DFT results

We ran r²SCAN on V<sub>12</sub>CuGe<sub>3</sub> (Pmmm, No. 47) and found that its incompressibility is 164 GPa. We ran r²SCAN on LaRu<sub>2</sub>Al<sub>2</sub>B (P4/mmm, No. 123) and found that its incompressibility is 139 GPa. When Cs<sub>2</sub>Se<sub>3</sub> (Cmc2<sub>1</sub>, No. 36) is calculated with r2SCAN+rVV10, the incompressibility is 15 GPa. When AgIn2Bi (R3m) is calculated with r2SCAN+rVV10, the incompressibility is 54 GPa.